With Boltzmann equation in r2SCAN+U, with Bi's mass set to 70, we obtain for GaFeBi₂O₆ (P1, #1) (temperature: 300, mass of: Bi, mass: 70.0) (remark: without scattering by spins) a directionally averaged κ_L at 300 K from the r2SCAN+U phonon BTE with one element's mass altered of 2.49 W/(m·K), a maximum directional κ_lat at T = 300 K from the phonon BTE with r²SCAN+U force constants and an artificial mass for one element of 3.48 W/(m·K), a r2SCAN+U BTE phonon thermal conductivity κ_ph in the direction of poorest heat conduction at 300 K, with one element's atomic mass changed of 1.51 W/(m·K), a lattice thermal conductivity anisotropy ratio κ_max/κ_min at 300 K (BTE, r2SCAN+U, one element's mass changed) of 2.31, a directionally averaged lattice thermal conductivity of the isotopically pure crystal at 300 K from the Boltzmann transport equation using r²SCAN+U, with an altered atomic mass for one element of 2.49 W/(m·K) and a κ_L along a at 300 K (r2SCAN+U BTE, one element's mass changed) of 2.39 W/(m·K). Calculations on SnIn₄Se₈ (P4̄, #81) with r2SCAN+rVV10 yield a theoretical density of 5.27 g/cm^3, an energy relative to the most stable decomposition products of 32 meV atom⁻¹ and a crystal binding energy relative to isolated atoms of 3.33 eV atom⁻¹. With r2SCAN, we obtain for TiTe5 (Cmcm) a plasma energy along the a direction of 2.75 eV, an unscreened plasma frequency along b of 0.34 eV, a plasma frequency along the c axis of 2.88 eV and a mean in-plane plasma energy ħω_p from r²SCAN of 2.82 eV. Calculations on a (010)-oriented surface of HCl (Cmc2₁, #36) with r2SCAN+rVV10 yield a specific surface energy of 0.12 J/m².